Calculated properties

Formula  System  Functional  H-N distance (bond that the reaction forms) [Å]  H-N Mayer bond order (bond that the reaction forms)
product complex of the gas-phase reaction Mo(N(CH3)2)4 + SiH3OH → Mo(N(CH3)2)3(OSiH3) + HN(CH3)2  singlet; second reactant: a molecular model of a lone silanol, in its smallest model; surface modeled: silica  ωB97X-D3(BJ)  1.01  0.95